DFT results

crystal  system  method  remark  potential energy relative to the slab at rest and the projectile at infinity [eV]
surface-fluorinated monoclinic HfO<sub>2</sub>(-111) (F areal density 18.3 nm⁻²)  one impact of a neutral 25 eV F atom, incident along the normal, aimed at a point 0.1 Å from the highest Hf atom, on a line that passes 0.54 Å from F 1.8 Å above the top and 0.10 Å from Hf at the top, slab at 0 K, at the moment of the greatest force on the projectile  PBEsol on r2SCAN geometries  not checked against measurements; one trajectory, not a mean  9.72
Si(111) surface terminated by one H per top-layer Si, after replacement of 7.8 per nm² of the H by Br  one impact of a neutral 25 eV Ar atom, incident along the normal, aimed at a point 0.1 Å from the highest Si atom, on a line that passes 0.10 Å from Br 2.2 Å above the top and 0.10 Å from Si at the top, slab at 0 K, at the moment of the greatest force on the projectile  r2SCAN meta-GGA  not checked against measurements; one trajectory, not a mean  17.80